{"compound": "andalusite (Al2SiO5)", "method": "diffusion Monte Carlo on cohesion (with LDA's fixed nodes, against r2SCAN+rVV10)", "correction by diffusion Monte Carlo to the cohesive energy [eV per atom]": -0.10}